formula  space group  system  method  remark  result
Pt1 S4 Sn1  P2/m, monoclinic  -  PBEsol0  -  calculated E_gap 2.37 eV
C16H12N2O8PtS4  P-1, triclinic  pressure: 4 GPa  r2SCAN+D3(BJ)  -  calculated minimum direct band gap 1.323 eV
Bi4As2Se3  P-3m1  -1.5% uniaxial strain along [1-100]  GAM  -  calculated E_gap 0.50 eV
Y3NiLiCuAl3  P-62c  +2.4% biaxial strain in the (0001) plane  r2SCAN  -  cell volume per atom 19.6 A^3/atom
O2 Sc3 Sn1  P63/mmc, hexagonal  -  TM  -  N(E) within ~0.4 eV of E_F 0.473 states/eV per atom
Ag6 Cd1 Mg5  Immm, orthorhombic  -  PET-MAD-S 1.6 (machine-learned potential)  -  softest optical mode frequency at q = 0 (negative if unstable) 35.81 1/cm
Al1 In1 Mg1 O6 Si1  R3, rhombohedral  -  HSE06  -  effective mass of electrons 0.37 m_0
Cs2MnF4  I4/mmm  -  PBEsol+U  -  maximum atom-resolved spin moment 4.486 μ_B
Co3Ni3Ru2  Pmmm  -  PET-OMat-S (machine-learned potential)  -  softest optical mode frequency at q = 0 (negative if unstable) 129.2 1/cm
As1 C2 Mn4 Ni1  P-6m2, hexagonal  -  r2SCAN  doubtful  cell volume per atom 11.1 A^3/atom
Cu1 La1 Li1 Pd1  R3m, rhombohedral  -  r2SCAN  -  cell volume per atom 20.1 A^3/atom
Hg1 Mg4 S3 Se2  Imm2, orthorhombic  -  r2SCAN  -  cell volume per atom 24.7 A^3/atom
Cu1 Pd1 Sn4  P4/mmm, tetragonal  -  r2SCAN  -  N(E) within ~0.2 eV of E_F 0.344 states/eV per atom; G_VRH 16.87 GPa; Hill Young's modulus E_H 47.34 GPa; C11 100.1 GPa; C12 80.03 GPa; C13 63.09 GPa
SrRuO3  I4/mcm  -  HSE06  -  formation energy from the elements -1.85 eV/atom
Sr2CuN2O8  C2/m  -  PBEsol  doubtful  cell volume per atom 12.7 A^3/atom
Pt1 V5  C2/m, monoclinic  -  PBEsol  -  Debye temperature from elastic constants 423.4 K